DFT results

crystal, space group, functional, result
Ag2PdMg, P4/mmm, DFT-r2SCAN, n(Pd 4d) per atom summed over filled states 9.6; normalized first moment of the occupied Pd 4d projected density of states about EF -2.82 eV; n(Ag 4d) per atom summed over filled states 9.9; normalized first moment of the occupied Ag 4d projected density of states about EF -5.19 eV
Ag2LaF6, C2/m, DFT-r2SCAN, n(F 2p) per atom summed over filled states 5.6; normalized first moment of the occupied F 2p projected density of states about EF -3.98 eV
NbMgTeO6, P-31c, DFT-r2SCAN, n(O 2p) per atom summed over filled states 5.0; normalized first moment of the occupied O 2p projected density of states about EF -4.66 eV
garnet-type In2Ca3Ge3O12, -, DFT-r2SCAN, n(In 5s) per atom summed over filled states 0.5; VBM-referenced center of mass of the occupied In 5s partial DOS -4.89 eV; n(In 5p) per atom summed over filled states 0.7; VBM-referenced center of mass of the occupied In 5p partial DOS -3.10 eV; n(Ge 4s) per atom summed over filled states 0.6; VBM-referenced center of mass of the occupied Ge 4s partial DOS -6.48 eV
Ir2TiHfSr, I-4m2, DFT-r2SCAN, n(Hf 5d) per atom summed over filled states 3.1; normalized first moment of the occupied Hf 5d projected density of states about EF -2.75 eV; n(Ti 3d) per atom summed over filled states 2.8; normalized first moment of the occupied Ti 3d projected density of states about EF -2.19 eV; n(Ir 5d) per atom summed over filled states 8.1; normalized first moment of the occupied Ir 5d projected density of states about EF -3.14 eV
LaAu2In2, P4/nmm, DFT-r2SCAN, n(In 5s) per atom summed over filled states 1.2; normalized first moment of the occupied In 5s projected density of states about EF -5.81 eV; n(In 5p) per atom summed over filled states 2.3; normalized first moment of the occupied In 5p projected density of states about EF -2.81 eV
BaIrGa, P63/mmc, DFT-r2SCAN, n(Ga 4p) per atom summed over filled states 2.3; normalized first moment of the occupied Ga 4p projected density of states about EF -2.83 eV
Sc2SiSe, Cmcm, DFT-r2SCAN, n(Sc 3d) per atom summed over filled states 2.0; normalized first moment of the occupied Sc 3d projected density of states about EF -2.48 eV; n(Si 3p) per atom summed over filled states 3.1; normalized first moment of the occupied Si 3p projected density of states about EF -3.33 eV; n(Se 4p) per atom summed over filled states 4.7; normalized first moment of the occupied Se 4p projected density of states about EF -4.68 eV
Ca2ScPd9, P4/mmm, DFT-r2SCAN, n(Sc 3d) per atom summed over filled states 1.7; normalized first moment of the occupied Sc 3d projected density of states about EF -2.68 eV; n(Pd 4d) per atom summed over filled states 9.5; normalized first moment of the occupied Pd 4d projected density of states about EF -2.41 eV
Zn5Pd3La2, Ibam, DFT-r2SCAN, n(La 5d) per atom summed over filled states 2.3; normalized first moment of the occupied La 5d projected density of states about EF -2.40 eV; n(La 4f) per atom summed over filled states 0.2; normalized first moment of the occupied La 4f projected density of states about EF -1.85 eV; n(Pd 4d) per atom summed over filled states 9.5; normalized first moment of the occupied Pd 4d projected density of states about EF -3.28 eV
RhPt2Zn6, C2/m, DFT-r2SCAN, n(Rh 4d) per atom summed over filled states 8.8; normalized first moment of the occupied Rh 4d projected density of states about EF -2.14 eV; n(Pt 5d) per atom summed over filled states 9.4; normalized first moment of the occupied Pt 5d projected density of states about EF -3.58 eV; n(Zn 3d) per atom summed over filled states 10; normalized first moment of the occupied Zn 3d projected density of states about EF -7.59 eV
Ca3CuGa2, Pnma, DFT-r2SCAN, n(Cu 3d) per atom summed over filled states 9.8; normalized first moment of the occupied Cu 3d projected density of states about EF -3.13 eV; n(Ga 4s) per atom summed over filled states 1.6; normalized first moment of the occupied Ga 4s projected density of states about EF -5.93 eV; n(Ga 4p) per atom summed over filled states 3.2; normalized first moment of the occupied Ga 4p projected density of states about EF -1.39 eV
Cs2Rb3LiI6, C2/m, r²SCAN+rVV10, n(Cs 5p) per atom summed over filled states 6.0; VBM-referenced center of mass of the occupied Cs 5p partial DOS -6.90 eV; n(Rb 4p) per atom summed over filled states 6.0; VBM-referenced center of mass of the occupied Rb 4p partial DOS -9.60 eV; n(I 5p) per atom summed over filled states 5.7; VBM-referenced center of mass of the occupied I 5p partial DOS -0.55 eV
Zr5TaSb2, I4/mcm, DFT-r2SCAN, n(Zr 4d) per atom summed over filled states 3.1; normalized first moment of the occupied Zr 4d projected density of states about EF -1.66 eV; n(Ta 5d) per atom summed over filled states 4.0; normalized first moment of the occupied Ta 5d projected density of states about EF -1.67 eV; n(Sb 5s) per atom summed over filled states 1.5; normalized first moment of the occupied Sb 5s projected density of states about EF -10.14 eV
Ga2Sc3Ge3, I4cm, DFT-r2SCAN, n(Sc 3d) per atom summed over filled states 2.0; normalized first moment of the occupied Sc 3d projected density of states about EF -2.12 eV; n(Ga 4s) per atom summed over filled states 1.2; normalized first moment of the occupied Ga 4s projected density of states about EF -6.60 eV; n(Ga 4p) per atom summed over filled states 2.2; normalized first moment of the occupied Ga 4p projected density of states about EF -3.91 eV
WPdK2S4, Fddd, r²SCAN+rVV10, n(K 3p) per atom summed over filled states 6.0; VBM-referenced center of mass of the occupied K 3p partial DOS -14.39 eV; n(Pd 4d) per atom summed over filled states 9.1; VBM-referenced center of mass of the occupied Pd 4d partial DOS -2.63 eV; n(W 5d) per atom summed over filled states 4.8; n(S 3p) per atom summed over filled states 4.6
sodium thioarsenite, P2_13, DFT-r2SCAN, n(As 4s) per atom summed over filled states 1.7; VBM-referenced center of mass of the occupied As 4s partial DOS -10.10 eV; n(As 4p) per atom summed over filled states 2.8; n(S 3p) per atom summed over filled states 4.9; VBM-referenced center of mass of the occupied S 3p partial DOS -1.65 eV
Al7Ga4Zn, P-3m1, DFT-r2SCAN, n(Al 3p) per atom summed over filled states 2.1; normalized first moment of the occupied Al 3p projected density of states about EF -4.67 eV
CaTl2Br4, Pbam, r²SCAN+rVV10, n(Tl 6s) per atom summed over filled states 2.0; VBM-referenced center of mass of the occupied Tl 6s partial DOS -3.49 eV; n(Tl 6p) per atom summed over filled states 0.8; n(Br 4p) per atom summed over filled states 5.5; VBM-referenced center of mass of the occupied Br 4p partial DOS -1.75 eV
ScZr3Pt2, Pmc21, DFT-r2SCAN, n(Sc 3d) per atom summed over filled states 1.7; normalized first moment of the occupied Sc 3d projected density of states about EF -1.83 eV; n(Zr 4d) per atom summed over filled states 3.1; normalized first moment of the occupied Zr 4d projected density of states about EF -2.24 eV; n(Pt 5d) per atom summed over filled states 8.8; normalized first moment of the occupied Pt 5d projected density of states about EF -4.21 eV
ZnCu2O4, I4_1/amd, DFT-r2SCAN, n(Cu 3d) per atom summed over filled states 9.0; VBM-referenced center of mass of the occupied Cu 3d partial DOS -2.96 eV; n(Zn 3d) per atom summed over filled states 9.9; VBM-referenced center of mass of the occupied Zn 3d partial DOS -4.92 eV; n(O 2p) per atom summed over filled states 5.1; VBM-referenced center of mass of the occupied O 2p partial DOS -3.31 eV
AuZn2Te3, Cc, r²SCAN+rVV10, n(Zn 3d) per atom summed over filled states 10; normalized first moment of the occupied Zn 3d projected density of states about EF -7.02 eV; n(Au 5d) per atom summed over filled states 9.7; normalized first moment of the occupied Au 5d projected density of states about EF -3.95 eV; n(Te 5s) per atom summed over filled states 1.9; normalized first moment of the occupied Te 5s projected density of states about EF -11.36 eV
HfAgGeO5, C2/c, DFT-r2SCAN, n(Ag 4d) per atom summed over filled states 9.4; VBM-referenced center of mass of the occupied Ag 4d partial DOS -2.73 eV; n(Hf 5d) per atom summed over filled states 1.7; VBM-referenced center of mass of the occupied Hf 5d partial DOS -3.55 eV; n(Ge 4s) per atom summed over filled states 0.5; VBM-referenced center of mass of the occupied Ge 4s partial DOS -7.38 eV
V4Ba3O13, C2/c, DFT-r2SCAN, n(Ba 5p) per atom summed over filled states 5.9; VBM-referenced center of mass of the occupied Ba 5p partial DOS -9.89 eV; n(V 3d) per atom summed over filled states 3.0; VBM-referenced center of mass of the occupied V 3d partial DOS -2.88 eV; n(O 2p) per atom summed over filled states 4.9; VBM-referenced center of mass of the occupied O 2p partial DOS -1.84 eV
C14H20N2O2S, P21, r²SCAN+rVV10, n(C 2p) per atom summed over filled states 2.9; VBM-referenced center of mass of the occupied C 2p partial DOS -4.25 eV; n(H 1s) per atom summed over filled states 0.7; VBM-referenced center of mass of the occupied H 1s partial DOS -5.01 eV; n(O 2p) per atom summed over filled states 4.8; VBM-referenced center of mass of the occupied O 2p partial DOS -3.21 eV
AgLa3SiSe7, P6_3, DFT-r2SCAN, n(Ag 4d) per atom summed over filled states 9.8; VBM-referenced center of mass of the occupied Ag 4d partial DOS -3.74 eV; n(La 5d) per atom summed over filled states 1.7; n(La 4f) per atom summed over filled states 0.2; VBM-referenced center of mass of the occupied La 4f partial DOS -1.23 eV; n(Si 3p) per atom summed over filled states 2.3
VTaSb4, Cm, DFT-r2SCAN, n(Sb 5p) per atom summed over filled states 3.4; normalized first moment of the occupied Sb 5p projected density of states about EF -3.41 eV
ZnBiAg2F8, P2/m, DFT-r2SCAN, n(Zn 3d) per atom summed over filled states 10; VBM-referenced center of mass of the occupied Zn 3d partial DOS -4.16 eV; n(F 2p) per atom summed over filled states 5.7; VBM-referenced center of mass of the occupied F 2p partial DOS -3.79 eV
InAu2Mg2Sr, P-3m1, DFT-r2SCAN, n(Au 5d) per atom summed over filled states 9.8; normalized first moment of the occupied Au 5d projected density of states about EF -4.91 eV; n(In 5s) per atom summed over filled states 1.6; normalized first moment of the occupied In 5s projected density of states about EF -5.77 eV; n(In 5p) per atom summed over filled states 3.3; normalized first moment of the occupied In 5p projected density of states about EF -2.82 eV
InPt4La2Sb3, P-4m2, DFT-r2SCAN, n(Sb 5p) per atom summed over filled states 3.4; normalized first moment of the occupied Sb 5p projected density of states about EF -4.16 eV
alpha-magnesium diphosphate, -, DFT-r2SCAN, n(P 3p) per atom summed over filled states 1.1; VBM-referenced center of mass of the occupied P 3p partial DOS -5.39 eV; n(O 2p) per atom summed over filled states 5.2; VBM-referenced center of mass of the occupied O 2p partial DOS -2.92 eV
In4Mg7, P-6m2, DFT-r2SCAN, n(In 5s) per atom summed over filled states 1.6; normalized first moment of the occupied In 5s projected density of states about EF -5.74 eV; n(In 5p) per atom summed over filled states 3.4; normalized first moment of the occupied In 5p projected density of states about EF -2.46 eV